We ran HSE06 on a Mn interstitial defect in cubic Y$_2$O$_3$ and found that its distance between Mn and its nearest neighbor O in the +4 charge state is 1.93 Å, its distance between Mn and its nearest neighbor O in the +3 charge state is 1.94 Å, its distance between Mn and its nearest neighbor O in the +2 charge state is 1.95 Å, its distance between Mn and its nearest neighbor O in the +1 charge state is 1.91 Å, its distance between Mn and its nearest neighbor O in the 0 charge state is 1.82 Å and its distance between Mn and its nearest neighbor O in the -1 charge state is 1.84 Å.

We ran HSE06 on a Mn dopant on a Te site in α-TeO$_2$ in P4$_1$2$_1$2 and found that its distance between Mn and its nearest neighbor O in the -1 charge state is 1.85 Å, its displacement of Mn from the lattice site in charge state -1 is 0.47 Å, its distance between Mn and its nearest neighbor O in the -2 charge state is 2.01 Å and its displacement of Mn from the lattice site in charge state -2 is 0.17 Å.